Computed values

We ran transition-state theory on rev-vdW-DF2//r2SCAN+rVV10 on the reaction Hf(OtBu)4 → C16H35HfO4* + H* (by C-H scission; Hf(OtBu)4 = tetrakis(tert-butoxo)hafnium) at a full inhibitor layer of butanethiol (bound by BuSH → C4H9S* + ½ H2; 5.7 per nm²), less one molecule per cell, on bare Ru(0001) (1.57 nm² cell, gas at 10 Pa) (remark: not checked against measurements; assumes that the H is carried off; with estimated vibrations) and found that its log10 of the net rate per site in s⁻¹ at 150 °C, ignoring competing reactions is -23.7, its log10 of the net rate per site in s⁻¹ at 250 °C, ignoring competing reactions is -20.3 and its log10 of the net rate per site in s⁻¹ at 350 °C, ignoring competing reactions is -17.9.
When the reaction N-H* + MoCl5 → N-MoCl4* + HCl at a full inhibitor layer of HCOOH (bound by HCOOH + NH2* → CHO2* + NH3; 4.3 per nm²), less one molecule per cell, on amorphous Si3N4, surface groups: 4.3 NH2/nm² + 4.3 NH/nm² (at a gas pressure of 10 Pa, in a 1.16 nm² simulation cell) is calculated with transition-state theory on optB88-vdW//r2SCAN+rVV10 (remark: not checked against measurements; its edge-sharing tetrahedra may be unusually reactive; one patch of a glass that a learned potential made; the slab has a lower form; with estimated vibrations), the log10 of the net rate per site in s⁻¹ at 250 °C, ignoring competing reactions is 0.1, the log10 of the net rate per site in s⁻¹ at 400 °C, ignoring competing reactions is 0.0 and the log10 of the net rate per site in s⁻¹ at 550 °C, ignoring competing reactions is -0.1.
When the reaction HfCl4 → HfCl3* + Cl* at a full inhibitor layer of aniline (bound by aniline → C6H6N* + H*; 1.4 per nm²) on dried amorphous SiO2, with strained, exposed Si and 1.4 free OH per nm² (1.45 nm² cell, gas at 10 Pa) is calculated with transition-state theory on rev-vdW-DF2//r2SCAN+rVV10 (remark: not checked against measurements; an unconfirmed saddle; one patch of a glass that a learned potential made; the product can fall back, so it assumes a further step that takes 1 s; the slab has a lower form; with estimated vibrations), the log10 of the net rate per site in s⁻¹ at 150 °C, ignoring competing reactions is -8.9, the log10 of the net rate per site in s⁻¹ at 250 °C, ignoring competing reactions is -9.6 and the log10 of the net rate per site in s⁻¹ at 350 °C, ignoring competing reactions is -10.1.
We ran transition-state theory on rev-vdW-DF2//r2SCAN+rVV10 on the reaction [C5H7O2]* + WCl5 → Cl* + [C5H7O2]WCl4* at a full inhibitor layer of acetylacetone (enol) (bound by Hacac → C5H7O2* + ½ H2; 2.7 per nm²) on clean W(110) (at a gas pressure of 10 Pa, in a 1.48 nm² simulation cell) (remark: not checked against measurements; from a constrained structure, not a true saddle; the adsorbed precursor is ionized, so this holds only at about one per cell; the product can fall back, so it assumes a further step that takes 1 s; the top may be a constrained point on the way into the layer; with estimated vibrations) and found that its log10 of the net rate per site in s⁻¹ at 250 °C, ignoring competing reactions is -8.4, its log10 of the net rate per site in s⁻¹ at 400 °C, ignoring competing reactions is -9.6 and its log10 of the net rate per site in s⁻¹ at 550 °C, ignoring competing reactions is -10.3.
We ran transition-state theory on HSE06-D3(BJ)//r2SCAN+rVV10 on the reaction [C2H5O]* + Hf(NMe2)4 → NMe2* + [C2H5O]Hf(NMe2)3 (Hf(NMe2)4 = tetrakis(dimethylamido)hafnium) at a full inhibitor layer of ethanol (bound by EtOH + OH* → C2H5O* + H2O; 5.9 per nm²) on amorphous HfO2 with 6.7 OH per nm² (1.19 nm² cell, gas at 10 Pa) (remark: not checked against measurements; from a constrained structure, not a true saddle; one patch of a glass that a learned potential made; with estimated vibrations) and found that its log10 of the net rate per site in s⁻¹ at 150 °C, ignoring competing reactions is -30.8, its log10 of the net rate per site in s⁻¹ at 250 °C, ignoring competing reactions is -26.4 and its log10 of the net rate per site in s⁻¹ at 350 °C, ignoring competing reactions is -23.4.
We ran transition-state theory on optB88-vdW//r2SCAN+rVV10 on the reaction O-H* + AlMe3 → O-AlMe2* + CH4 (AlMe3 = trimethylaluminium) at a full inhibitor layer of bis(dimethylamino)dimethylsilane (bound by SiMe2(NMe2)2 + H* → SiC4H12N* + C2H7N; 1.8 per nm²), less one molecule per cell, on amorphous Al2O3 with 7.2 OH per nm² (1.11 nm² cell, gas at 10 Pa) (remark: not checked against measurements; one patch of a glass that a learned potential made; the slab has a lower form; with estimated vibrations) and found that its log10 of the net rate per site in s⁻¹ at 150 °C, ignoring competing reactions is 3.6, its log10 of the net rate per site in s⁻¹ at 250 °C, ignoring competing reactions is 4.4 and its log10 of the net rate per site in s⁻¹ at 350 °C, ignoring competing reactions is 4.4.